| Crystal | Case | Theory | Ionization energy [eV] |
|---|---|---|---|
| ZrSiO4 | (001) film, about 8 Å thick, with S for the outermost O | HSE06@PBE | 6.48 |